| formula | symmetry | case | theory | remark | surface formation energy [J/m²] | measured |
|---|---|---|---|---|---|---|
| NaMo3Se3 | P63/m | (0001) surface, 8.9 Å film | MACE-MPA-0+D3(BJ) (machine-learned potential) | doubtful | 1.22 | - |
| (11-20)-oriented SnCdTe2 surface | R-3m | 8.6 Å film | DFT (PBE) | doubtful: it includes the strain energy of another functional's geometry | 0.14 | - |
| TiO2 | Pnma | (001) surface, 18.1 Å film | Buckingham (force field) | - | 0.74 | TiO2 (rutile, P42/mnm): mean surface energy = 2.2 J/m² (anhydrous surface) |
| (11-20)-oriented CdZnS2 surface | P3m1 | 5.9 Å film | DFT (PBEsol) | - | 0.43 | - |
| (100)-oriented TiNbP2 surface | Imm2 | 9.9 Å film | rev-vdW-DF2 | doubtful: it includes the strain energy of another functional's geometry | 2.62 | - |
| Co2GaAl | P4/mmm | (110) surface, 4.0 Å film | DFT-LDA | doubtful: it includes the strain energy of another functional's geometry | 2.51 | - |
| (100)-oriented indium bismuthide surface | P4/nmm | 7.3 Å film | DFT (PBEsol) | - | 0.47 | - |
| (010)-oriented CoCuSi2 surface | Pmc21 | 11.3 Å film | DFT (PBEsol) | - | 1.86 | - |
| fluorite-type Al2Cu | Fm-3m | (110) surface, 8.2 Å film | DFT (PBE) | - | 1.29 | - |
| (001)-oriented NiCu surface | P4/nmm | 21.1 Å film | EAM (force field) | - | 2.24 | - |
| ReFe3 | P63/mmc | (0001) surface, 6.1 Å film | PET-OMat-S (machine-learned potential) | - | 2.76 | - |
| (110)-oriented cubic VFeSb surface | - | 4.1 Å film | DFT (PBE) | doubtful | 1.70 | - |
| HfO2 | Pca21 | (010) surface, 5.0 Å film | DFT (PBEsol) | doubtful: it includes the strain energy of another functional's geometry | 1.72 | - |
| (100)-oriented lanthanum copper oxysulfide surface | P4/nmm | 3.9 Å film | SevenNet-l3i5 (machine-learned potential) | - | 0.60 | - |
| (100)-oriented rutile stannic oxide surface | P42/mnm | 12.0 Å film | PBE+D3(BJ) | doubtful: it includes the strain energy of another functional's geometry | 1.42 | - |
| (10-10)-oriented HfTi2C3 surface | P-3m1 | 5.5 Å film | revPBE | doubtful: it includes the strain energy of another functional's geometry | 3.92 | - |
| (010)-oriented GeSiN2O surface | Cc | 8.6 Å film | SevenNet-0 (machine-learned potential) | - | 1.76 | - |
| (11-20)-oriented RuRh surface | R-3m | 8.0 Å film | DFT (PBEsol) | - | 3.12 | - |
| (100)-oriented α-cristobalite-like carbon dioxide surface | - | 6.1 Å film | PET-OMat-S (machine-learned potential) | - | -0.68 | - |
| (010)-oriented Ta2WMo3 surface | Amm2 | 9.2 Å film | DFT (PBE) | - | 2.71 | - |
| WN | P63mc | (10-10) surface, 7.5 Å film | DFT (PBE) | - | 1.35 | - |
| (010)-oriented Zr3CN2 surface | Immm | 9.3 Å film | PET-MAD-S 1.6 (machine-learned potential) | - | 1.57 | - |
| (0001)-oriented hcp iron surface | - | 3.8 Å film | EAM (force field) | - | 2.27 | Fe (δ, Im-3m): mean surface energy = 2.08 J/m² (solid at melting point) |
| (001)-oriented W2MoSi6 surface | C222 | 19.8 Å film | MACE-MPA-0 (machine-learned potential) | - | 1.79 | - |
| (001)-oriented FeSi-type ruthenium monosilicide surface | P213 | 21.3 Å film | MACE-MPA-0 (machine-learned potential) | - | 2.04 | - |
| Si3C2Ge | I-4m2 | (100) surface, 6.5 Å film | PET-MAD-S 1.6 (machine-learned potential) | - | 1.54 | - |
| (100)-oriented PtNi2 surface | I4/mmm | 4.0 Å film | PET-OMat-S (machine-learned potential) | doubtful: the cell's symmetry or starting geometry may have kept it from a lower structure | 2.15 | - |
| (11-20)-oriented V2CO surface | R-3m | 7.3 Å film | DFT-LDA | - | 2.87 | - |
| (110)-oriented antifluorite lithium selenide surface | - | 8.5 Å film | MS2 | doubtful: it includes the strain energy of another functional's geometry | 0.48 | - |
| (001)-oriented Co2GeSi surface | P21 | 9.0 Å film | r2SCAN meta-GGA | - | 2.01 | - |
| (11-20)-oriented Ni2AsBi surface | P-6m2 | 7.6 Å film | PBE+rVV10L | doubtful: it includes the strain energy of another functional's geometry | 0.96 | - |
| (010)-oriented Ca2SnGe surface | Amm2 | 9.4 Å film | optB88-vdW | doubtful: it includes the strain energy of another functional's geometry | 1.09 | - |